| Crystal | Symmetry | System | Theory | Remark | Result |
|---|---|---|---|---|---|
| alpha-quartz silicon(IV) oxide | P3₂21 | substitutional beryllium impurity at the silicon site (Be_Si), charge -1, spin 1/2, about C1 symmetry, nucleus: O with 1 Si at 1.61 Å and 1 Be at 1.65 Å, with the most spin | PBEsol on HSE06 geometries | the sign means little, as η is near 1 | ¹⁷O nuclear quadrupole coupling e²Qq/h 6.95 MHz |
| oxygen vacancy (V_O) close to the interface between amorphous SiO₂ and amorphous InGaZnO₄ | - | 1.2 Å into the amorphous InGaZnO4 from interface 2, at a site bonded to 3 In, Fermi level at the VBM of amorphous InGaZnO4, against O2 molecules | DFT (r2SCAN) | one site in one model; an unsure charge correction; not checked against measurements | E_f (q = -1) 6.05 eV |
| complexation of aqueous Ti(OH)₄(H₂O)₂ by C₁₀H₁₆N₂O₈ to form Ti(C₁₀H₁₂N₂O₈)(H₂O) plus 5 H₂O | - | ligand, in any protonation state: ethylenediaminetetraacetate | ωB97M-V/C-PCM//B3LYP-D4 with no outer waters | not checked against measurements, and ωB97M-V/SMD's mean absolute error on binding constants is 8.1 log units | decimal logarithm of the equilibrium constant K at 25 °C 31.2 |
| Cu native-oxide surrogate, Cu₂O(100) with 5.6 bridging OH per square nanometer | - | reaction Ru(EtCp)(NC4H4) → Ru(NC4H4)* + EtCp* (Ru(EtCp)(NC4H4) = (ethylcyclopentadienyl)(pyrrolyl)ruthenium), 1.43 nm² cell | HSE06-D3(BJ)//r²SCAN+rVV10 | not checked against measurements | reaction energy with the products still adsorbed, referenced to the separated reactants 1.41 eV |
| bare (0001)-oriented ruthenium surface | - | O atom (in O3Ru; bonded to Ru, and to 2 Ru of the surface) of the adsorbed product of the step RuO4 → RuO3* + O*, coverage 0.99 per nm² | r²SCAN ΔSCF on r²SCAN+rVV10 geometries | its lab check passed, but had no case like this; the product may have lower forms | oxygen 1s electron binding energy below the Fermi level after calibration against a single experimental peak 529.85 eV |
| YNi₃Ga₂ | P6/mmm | r2SCAN structure | HSE06 + Boltzmann transport with a constant mean free path | the same calculation in r2SCAN missed its lab check; the mean Hall coefficient's sign depends on the scattering that is assumed; so anisotropic that a polycrystal's value can lie far from the mean | 1/(e·abs(mean RH)) at 295 K 1.53 ×10²² cm⁻³; 295 K Hall mobility per nm of MFP 2.69 cm² V⁻¹ s⁻¹ |
| fluorinated α-Al2O3(1-102), with 8.2 terminal F and 8.2 bridging F per nm² | - | etch step *AlF3 + HF(g) → *AlF3-F + H (on 1 O) (HF splitting its H-F bond), 1.22 nm² cell | HSE06-D3(BJ)//r²SCAN+rVV10 | not checked against measurements; the surface is metastable, as it has a lower form | energy change on adsorption of the intact reactant (negative if bound) -1.37 eV |
| Ba-doped m-HfO₂ (P21/c), 6.25 cat% Ba, with 3.12% compensating O vacancies | - | clamped to the polar phase's (001) plane at +2% biaxial strain, in its own lowest orientation, one quasi-random Hf30Ba2O62 cell | r²SCAN+rVV10 | the monoclinic phase is strongly distorted | average Born effective charge of Ba 2.85 e; average Born effective charge of Hf 5.10 e; average Born effective charge of O -2.56 e |